- Sc2ZrAl6 (P6/mmm), neutral Al-on-Sc antisite, 54-atom cell, from the pure elements: HSE06 (remark: doubtful: it includes the strain energy of another functional's geometry) formation enthalpy 1.98 eV
- AuIN₂Sr₄ (R3̄m), neutral Au vacancy defect (v_{Au}), vs. pure elements, 32 atoms/cell: PET-OMat-S (machine-learned potential) formation enthalpy 0.72 eV
- Ga₂Ge₂La (P3̄m1), neutral native Ge interstitial (Geᵢ), vs. pure elements, 30 atoms/cell: PBEsol formation enthalpy 0.53 eV
- Al₁₂GaZn₃ (P4/mmm), neutral Zn vacancy defect (v_{Zn}) (site 1 of 2), vs. pure elements, 32 atoms/cell: r2SCAN formation enthalpy 0.65 eV
- BaIn₃Mg (I4mm), neutral In vacancy defect (v_{In}) (5-fold site), vs. pure elements, 25 atoms/cell: PET-OMat-S (machine-learned potential) formation enthalpy 1.02 eV
- Ca3Pd8Au (Cm), neutral Pd vacancy (site 1 of 4), 36-atom cell, from the pure elements: HSE06 (remark: doubtful: it includes the strain energy of another functional's geometry) formation enthalpy 1.14 eV
- CHf₂N₅Nb₄ (P3m1), neutral Nb vacancy defect (v_{Nb}) (site 4 of 4), vs. pure elements, 48 atoms/cell: rMS-RPBEl (remark: doubtful: it includes the strain energy of another functional's geometry) formation enthalpy 2.45 eV
- AlAsB₂P₂ (P2₁), neutral P vacancy defect (v_{P}) (next to 4 B), vs. pure elements, 48 atoms/cell: PBEsol formation enthalpy 4.83 eV
- Ir₇Mo (Fm3̄m), neutral Mo antisite on the Ir site (Mo_{Ir}) (next to 12 Ir), 32-site supercell, μ_Ir at the Ir-rich limit: r2SCAN (remark: doubtful) formation enthalpy 0.00 eV
- Ti4Rh3 (R-3), neutral Rh-on-Ti antisite (next to 7 Rh and 1 Ti), 28-atom cell, Rh-rich: r2SCAN+D3(BJ)-ATM formation enthalpy -1.17 eV
- GeNi₆Pt (P6̄m2), neutral N in an interstitial position (Nᵢ), vs. pure elements, 24 atoms/cell: PBEsol formation enthalpy 0.19 eV
- S₂Se₂V₅ (C2/m), neutral S antisite on the Se site (S_{Se}), vs. pure elements, 27 atoms/cell: PET-OMat-S (machine-learned potential) formation enthalpy -0.58 eV
- AgLaMg₂ (F4̄3m), neutral Mg antisite on the La site (Mg_{La}), vs. pure elements, 64 atoms/cell: PET-MAD-S 1.6 (machine-learned potential) formation enthalpy 0.93 eV
- Ba₂FeO₆Ta (P4/mmm), neutral Fe antisite on the Ba site (Fe_{Ba}), vs. pure elements, 30 atoms/cell: AM05 (remark: not the ground state; doubtful: it includes the strain energy of another functional's geometry) formation enthalpy 6.39 eV
- ordered Cd₀.₆₂₅Zn₀.₃₇₅Se₀.₂₅Te₀.₇₅ (R3m), neutral Te vacancy defect (v_{Te}) (site 1 of 6), vs. pure elements, 48 atoms/cell: LDA (remark: doubtful: it includes the strain energy of another functional's geometry) formation enthalpy 2.75 eV
- ordered Mg₁.₅Zn₀.₅ScAu (P4̄m2), neutral Zn antisite on the Au site (Zn_{Au}) (14-fold site), vs. pure elements, 32 atoms/cell: HSE06 (remark: doubtful: it includes the strain energy of another functional's geometry) formation enthalpy 1.01 eV
- AuCa₂Pt₄Sn₃ (P4̄m2), neutral Ca antisite on the Sn site (Ca_{Sn}) (5-fold site), vs. pure elements, 30 atoms/cell: r2SCAN formation enthalpy 0.55 eV
- ordered Rb₀.₅K₀.₅IO₃ (Pm), neutral O vacancy defect (v_{O}) (1-fold site), vs. pure elements, 30 atoms/cell: AM05 (remark: doubtful: it includes the strain energy of another functional's geometry) formation enthalpy 0.80 eV
- Ag₃CaGa₂ (P6/mmm), neutral Ga vacancy defect (v_{Ga}), vs. pure elements, 36 atoms/cell: optB88-vdW (remark: doubtful: it includes the strain energy of another functional's geometry) formation enthalpy 0.37 eV
- Ge₂Ni₇PdSi₆ (Pm), neutral Ni vacancy defect (v_{Ni}) (next to 4 Ni and 6 Si), vs. pure elements, 32 atoms/cell: r2SCAN formation enthalpy 2.31 eV
- CsCuSe₃Zr (Cmcm), neutral Cu antisite on the Se site (Cu_{Se}) (4-fold site), vs. pure elements, 36 atoms/cell: r2SCAN formation enthalpy 3.96 eV
- Ca2Y3S6 (C2/m), neutral Xe interstitial, 33-atom cell, from the pure elements: MACE-MPA-0 (machine-learned potential) formation enthalpy 2.46 eV
- Co₃FePt₄ (I4/mmm), neutral Pt antisite on the Fe site (Pt_{Fe}), vs. pure elements, 32 atoms/cell: PBEsol formation enthalpy 0.47 eV
- Mg₃SnZn₈ (P3m1), neutral Sn antisite on the Mg site (Sn_{Mg}) (next to 3 Mg, 1 Sn and 12 Zn), vs. pure elements, 36 atoms/cell: r2SCAN formation enthalpy 1.00 eV